Calculated properties

We ran DFT-HSE06 on PrKTe₂ (space group R3̄m) (remark: 4f levels left out) and found that its computed minimum vertical gap between the valence and conduction bands is 2.65 eV.
We ran DFT-r2SCAN on Sn₂Zr (space group Fddd) and found that its modulus of rigidity is 61 GPa and its E-modulus is 151 GPa.
We ran anisotropic Eliashberg theory in r2SCAN on Sc3GaN (space group Pm-3m) and found that its superconducting transition temperature from anisotropic Eliashberg theory with the r2SCAN functional is 0.0 K.
We ran r2SCAN+U on perovskite URbO₃ and found that its magnetic moment is 0.0 μ_B/atom.
When Sc₄PbSe₃ (space group I4/mmm) is calculated with DFT-r2SCAN, the mass density is 5.89 g/cm3, the E_compound − E_competing phases is 60 meV/atom, the E_coh per atom is 4.79 eV/atom and the N(EF) is 0.45 per eV per atom.
When GaNbZr (101̄2) (space group P6₃/mmc) is calculated with DFT-r2SCAN, the E_vac − EF is 4.0 eV.
When In₃AgZr₄ (space group I4/mmm) is calculated with r2SCAN, for the best-conducting or the mean polarisation (remark: above a zero of ε1 at 1.88 eV that is too damped to count), the ħω_p of the lowest plasmon (most conductive polarisation or polarisation average) is 13.91 eV.
We ran Boltzmann equation in r2SCAN+rVV10 on CrSeCl (space group Pmmn) (remark: without scattering by spins) and found that its maximum-to-minimum directional phonon thermal conductivity ratio at 300 K from vdW-corrected r²SCAN is 21.8, its smallest principal value of the lattice thermal conductivity tensor at 300 K from the Boltzmann transport equation with r²SCAN is 1.15 W/m·K and its isotropic average of the lattice thermal conductivity tensor at 300 K (Boltzmann transport, r2SCAN meta-GGA) is 13.05 W/m·K.